First-principles data

monoclinic hafnium oxide, native Hf interstitial (Hf_i), net magnetization 0 μB (q = 0), 1 μB (q = -1)
functional: HISS
remark: a lower electronic state was found; the host also self-traps holes; such values missed their lab check
photoluminescence linewidth at 0 K for recombination of a valence-band hole with the defect in charge state -1: 0.39 eV

c-silicon, substitutional S (S_Si), net magnetization 1 μB (q = +1), 0 μB (q = 0)
functional: HISS
remark: such values missed their lab check
free-to-bound emission linewidth at 0 K (electron capture in charge state +1): 0.06 eV
photoluminescence linewidth at 0 K for recombination of a valence-band hole with the defect in charge state 0: 0.06 eV

β-Si3N4 [P63/m], vacancy of N next to a vacancy of Si, on the N site with 3 Si neighbours at a mean 1.73 Å, net spin 3 μB at charge +2 and 2 μB at charge +1
functional: HISS
remark: the same atoms are lower as another defect; the spin is unsure; such values missed their lab check
free-to-bound emission linewidth at 0 K (electron capture in charge state +2): 0.62 eV

4H-SiC [P63mc], Ag on Si's site, on the hexagonal site of Si, net spin 3 μB at charge 0 and 2 μB at charge -1
functional: HISS
remark: the spin is unsure; such values missed their lab check
free-to-bound emission linewidth at 0 K (electron capture in charge state 0): 0.34 eV
photoluminescence linewidth at 0 K for recombination of a valence-band hole with the defect in charge state -1: 0.34 eV